Computed values

We ran PET-OMAD-S (machine-learned potential) on a neutral Au-on-Ta antisite (site 1 of 2) in Ta4AuC2P (P-6m2) (32-atom cell, from the pure elements) and found that its formation energy is 5.25 eV.

When a neutral vacancy on the Ge sublattice (V_Ge) in SnGeSi (P-3m1, trigonal) (24-atom supercell) is calculated with r2SCAN+SOC, the average DOS within approximately ±0.4 eV of the Fermi level is 0.267 states/eV per atom.

We ran r2SCAN+rVV10 on the (0001) surface of Co2Sn3 (P63/mmc) (12.6 Å film) and found that its average DOS within approximately ±0.2 eV of the Fermi level is 0.634 states/eV per atom.

When the (10-11) surface of Mo6Ni7 (R-3m, rhombohedral) (12.1-Å-thick slab) is calculated with PBEsol, the surface energy per unit area is 3.08 J m-2.

We ran r2SCAN+SOC on RbAgI2 (I-4m2, tetragonal) and found that its hole conductivity effective mass (directional harmonic mean) is 0.675 m_0.

We ran MACE-MPA-0 (machine-learned potential) on RuRh2Pd (R-3m, rhombohedral) and found that its ΔH_f is 0.04 eV/atom.

When a Ga-for-In substitution (Ga_In) (site 1 of 2) in HgIn2Se2Te2 (C2, monoclinic) (1 of 10 replaced) is calculated with PBEsol, the ΔE_sub is -0.07 eV.

When KNa2CrO4 (I-42m, tetragonal) is calculated with PBEsol, the average DOS within approximately ±0.2 eV of the Fermi level is 0.584 states/eV per atom, the spin polarisation near the Fermi level is 100 %, the G_Hill is 18.23 GPa, the Young's modulus (Voigt–Reuss–Hill average) is 48.00 GPa, the C11 is 100.4 GPa and the C12 is 22.25 GPa.